Computed values

clean (111)-oriented Cu2O surface, surface Cu atom (bonded to O, and to O of the adsorbate; 0.5 Å below the adsorbate-free surface's top heavy atom; one of 2 alike) beside reacted 2,2,6,6-tetramethyl-3,5-heptanedione (enol) (split into C11H19O2 (on Cu) and H (on O)), 0.81 nm⁻² coverage by PBEsol ΔSCF on r²SCAN+rVV10 geometries (remark: its lab check passed, but had no case like this; another termination may be more stable; the surface is metastable, as it has a lower form; includes a rearrangement of the slab; other products may be lower; less sure for a transition metal in a compound) => copper 2p3/2 core-electron binding energy shift (ΔCEBE) from the same level in the substrate 0.19 eV